Q: What does r2SCAN+rVV10 with HSE06 band edges give for F-43m BN(100) grown on Fm-3m SrO(100)?
A: The valence offset (film less substrate) is 2.99 eV and the conduction offset (film less substrate) is 4.00 eV.